SnAg5Se6 (space group C2/m), neutral Se antisite on the Ag site (site 3 of 3), 36-atom cell, from the pure elements | DFT-PBEsol | formation enthalpy 0.3 eV
SrAsO3 (space group C2/m) | HSE12s | calculated energy band gap 1.5 eV
Y2Ti2Ga2B (space group C2/m) | DFT-PBEsol | DOS within ~0.4 eV of E_F 0.982 states/eV per atom | modulus of rigidity (Hill average) 39.31 GPa | modulus of elasticity (Hill average) 102.3 GPa | frequency of the highest optical mode at Γ in the computed cell 648.5 cm^-1 | Poisson's ratio (Voigt–Reuss–Hill average) 0.302 | longitudinal wave velocity of the polycrystalline aggregate 5.174 km s⁻¹
CuPd2Fe (space group I4/mmm), (100) surface, 5.8 Å film | TASK | DOS within ~0.2 eV of E_F 0.714 states/eV per atom | degree of spin polarisation around E_F -63.57 % | maximum spin magnetic moment on a single atom 3.665 Bohr magnetons
ZnCd7Se5Te3 (space group P3m1), Br-on-Se substitution (site 3 of 5), 1 in 15 | DFT-r2SCAN | lattice parameter along the a axis 4.435 Å | lattice parameter c 28.93 Å | doped-site bond distance d_avg, averaged over the 4 nearest neighbours 2.934 Å | relative change in volume per atom 1.344 %
CuCNS (space group P63mc), Bi substituting for S, 1 in 8 | OFR2 (remark: doubtful) | total spin moment per cell 0.187 Bohr magnetons | maximum spin magnetic moment on a single atom 0.047 Bohr magnetons
Ga4Ir2Sc3, (001) surface slab, about 14 Å thick (on the ordered crystal's own axes), with Zn for the outermost Ga | rev-vdW-DF2 | work function φ 4.1 eV
IrNbTaTi (space group F-43m) | MS-B86bl | DOS within ~0.2 eV of E_F 0.765 states/eV per atom | average v_F 3.857 10⁵ m/s
Zn2Sc2O5 (space group P-3m1), (10-10) surface, 11.0 Å film | HISS | calculated energy band gap 4.4 eV
full-Heusler AlFeCo2, In-on-Fe substitution, 1 in 8 | DFT-r2SCAN | DOS within ~0.4 eV of E_F 0.490 states/eV per atom | degree of spin polarisation around E_F -17.32 % | total spin moment per cell 35.55 Bohr magnetons | maximum spin magnetic moment on a single atom 2.970 Bohr magnetons
Fe2BiSbO8 (space group Immm) | DFT-r2SCAN (remark: not the ground state) | bulk modulus B 188 GPa
Ag7Pd2 (space group P-31m), (10-10) surface, 8.5 Å film | GAM (remark: doubtful) | DOS within ~0.2 eV of E_F 0.409 states/eV per atom
RhFeNb6 (space group Pm-3), Ru-on-Rh substitution, 1 in 4 | DFT-r2SCAN (remark: doubtful: the average over energy may be far from the value at the Fermi level itself, and can even change the other way) | DOS within ~0.4 eV of E_F 0.745 states/eV per atom
KHO (space group P2_1/c), (010) surface, 9.8 Å film | HSEsol (remark: doubtful: it includes the strain energy of another functional's geometry) | surface energy σ 0.4 J m⁻²
InGeTe (space group R-3m), Al substituting for In, 1 in 8 | rev-vdW-DF2 | substitutional energy -0.3 eV
CrMgRbCsH6 (space group P3m1) | SCAN+rVV10 | ΔE_f -0.3 eV per atom